formula & symmetry & method & remark & energy of mixing from Rb2SnCl6 and Rb2SnBr6 in the Fm-3m structure [meV/atom] \\
\hline
SnRb$_2$Br$_3$Cl$_3$ & Fmm2 & PET-OMat-S (machine-learned potential) & doubtful: the cell and its end members may not have kept one structure & 3.532 \\